DFT results

According to r2SCAN, In2Pd2Mg [P4/mbm] has an optical absorption per unit volume of a small spherical particle in water between 400 and 700 nm of 14 μm²/μm³ and an optical absorption per unit volume of a small spherical particle in water between 700 and 1350 nm of 4.6 μm²/μm³.
At the r2SCAN level, SrMg6In2 [P4/mmm] shows an optical absorption per unit volume of a small spherical particle in water between 400 and 700 nm of 12 μm²/μm³ and an optical absorption per unit volume of a small spherical particle in water between 700 and 1350 nm of 3.3 μm²/μm³.
At the r2SCAN level, ZrMgP [P4/nmm] shows an optical absorption per unit volume of a small spherical particle in water between 400 and 700 nm of 7.7 μm²/μm³ and an optical absorption per unit volume of a small spherical particle in water between 700 and 1350 nm of 5.2 μm²/μm³.
At the r2SCAN level, Hf3Se4 [P6_3/m] shows an optical absorption per unit volume of a small spherical particle in water between 400 and 700 nm of 20 μm²/μm³ and an optical absorption per unit volume of a small spherical particle in water between 700 and 1350 nm of 11 μm²/μm³.
According to r2SCAN, Co4Fe [R-3m] has an optical absorption per unit volume of a small spherical particle in water between 400 and 700 nm of 15 μm²/μm³ and an optical absorption per unit volume of a small spherical particle in water between 700 and 1350 nm of 4.9 μm²/μm³.
According to r2SCAN, Zn8Ir3 [C2/m] has an optical absorption per unit volume of a small spherical particle in water between 400 and 700 nm of 16 μm²/μm³ and an optical absorption per unit volume of a small spherical particle in water between 700 and 1350 nm of 5.9 μm²/μm³.
According to r2SCAN, HfZr3C3N [R3m] has an optical absorption per unit volume of a small spherical particle in water between 400 and 700 nm of 12 μm²/μm³ and an optical absorption per unit volume of a small spherical particle in water between 700 and 1350 nm of 12 μm²/μm³.
According to r2SCAN, Ca2Au3Ga [Cm] has an optical absorption per unit volume of a small spherical particle in water between 400 and 700 nm of 23 μm²/μm³ and an optical absorption per unit volume of a small spherical particle in water between 700 and 1350 nm of 6.9 μm²/μm³.